Task: estimate the GGA-PBEsol result for ScGa2Cu3O6 (C2/m) (remark: doubtful: it relaxed to a cell whose proportions differ from the given one's by over 8%).
Answer: average ε∞ 6.053, directionally averaged lattice thermal conductivity κL at 300 K 14.15 W/m·K, direction-averaged lattice contribution to the thermal conductivity at 300 K with every element isotopically pure 14.29 W/m·K and orientationally averaged refractive index in the long-wavelength limit 2.460

Task: estimate the AM05 result for Ti2ZnSn (P4/mmm) (on the lattice of Ti2ZnAl).
Answer: D(E) averaged from about 0.2 eV below to about 0.2 eV above EF 0.855 states/eV per atom and ⟨vF⟩ 3.101 10⁵ m/s

Task: estimate the MACE-MPA-0 (machine-learned potential) result for In3GaN4 (P-43m, cubic).
Answer: lowest optical phonon frequency at Γ (imaginary shown as negative) 115.5 cm^-1

Task: estimate the GW (G₀W₀@PBEsol) result for NiCo (Pm-3m, cubic).
Answer: D(E) averaged from about 0.2 eV below to about 0.2 eV above EF 2.086 states/eV per atom and spin polarization P close to the Fermi level -82.21 %

Q: What does GGA-PBEsol give for lead monoselenide (P63/mmc, hexagonal)?
A: The bulk modulus B is 52 GPa.
Experimentally, PbSe (cubic, Fm-3m) has a bulk modulus of 47.7 GPa (from single-crystal elastic constants).

Q: What does PET-OMAD-S (machine-learned potential) give for TaTi2W3 (Amm2, orthorhombic)?
A: The mean atomic volume is 16 Å^3/atom.

Task: estimate the r²SCAN+SOC result for PdPt3Ag2S6 (C2/m, monoclinic).
Answer: calculated bandgap energy 0.5 eV

Q: What does SCAN+rVV10 give for InGa3Te3S (P3m1) (+2% biaxial strain in the (0001) plane, other dimensions held)?
A: The calculated bandgap energy is 0.5 eV.

Task: estimate the B1WC result for In2AlN3 (P3m1).
Answer: calculated minimum direct energy gap 1.424 eV

Task: estimate the HSE result for DyRh2PtB (P4/mmm, tetragonal).
Answer: magnetization M 1.0 Bohr magnetons per atom

Q: What does SG4 give for VPdSi2 (P4/mmm)?
A: The D(E) averaged from about 0.2 eV below to about 0.2 eV above EF is 0.641 states/eV per atom, the ⟨vF⟩ is 4.180 10⁵ m/s, the Drude plasma energy ħω_p averaged over directions is 5.717 eV, the in-plane Drude plasma frequency is 6.197 eV, the intraband plasma energy for polarisation parallel to the c axis is 4.611 eV and the ρ0λ averaged over transport directions is 8.217 10⁻¹⁶ Ω m².

Task: estimate the PET-OMAD-S+D3(BJ) (machine-learned potential) result for In5AsSb4 (Imm2, orthorhombic).
Answer: Hill shear modulus 21.18 GPa, E_VRH 55.50 GPa, Poisson's ratio (Hill) 0.310, estimated Vickers hardness (empirical correlation) 3.199 GPa, longitudinal sound velocity vl (polycrystalline) 3.616 km/s and transverse sound velocity vt of the polycrystalline aggregate 1.897 km/s